Calculated properties

According to r2SCAN+rVV10, BiHg2Eu (No. 225) has an enthalpy of formation of -0.50 eV per atom. At the PBE0 level, KScS2O8 (No. 146) shows an enthalpy of formation of -2.14 eV per atom. According to r2SCAN+U+rVV10, Mn3Ag2Cl8 (No. 12) has an enthalpy of formation of -1.29 eV per atom. According to r2SCAN, Ni2CoHf (No. 194) has an enthalpy of formation of -0.35 eV per atom. According to r2SCAN, Ni8LaCaC2 (No. 191) has an enthalpy of formation of -0.19 eV per atom. At the r2SCAN level, Au2CaBaGe2 (No. 164) shows an enthalpy of formation of -0.73 eV per atom. According to r2SCAN+U, TaScMn2O6 (No. 146) has an enthalpy of formation of -2.94 eV per atom. In experiments on CdAg (Pm-3m), the formation enthalpy is -10.9 kJ/mol (298 K). At the r2SCAN level, CdAg (No. 146) shows an enthalpy of formation of -0.05 eV per atom. At the r2SCAN level, Ga2Li5 (No. 12) shows an enthalpy of formation of -0.25 eV per atom. At the r2SCAN level, chalcopyrite InAuTe2 shows an enthalpy of formation of -0.29 eV per atom. At the r2SCAN+rVV10 level, CoBiS3 (No. 62) shows an enthalpy of formation of -0.44 eV per atom. According to r2SCAN+U, Mn2Na3Sb3O12 (No. 146) has an enthalpy of formation of -1.86 eV per atom. At the r2SCAN+rVV10 level, RaIBr (No. 189) shows an enthalpy of formation of -2.33 eV per atom. At the r2SCAN level, LiPd6B (R-3) shows an enthalpy of formation of -0.29 eV per atom. At the r2SCAN+U level, Co2Mn3F10 (C2/m) shows an enthalpy of formation of -2.68 eV per atom. At the r2SCAN level, LaY3S6 (P21/m) shows an enthalpy of formation of -2.45 eV per atom.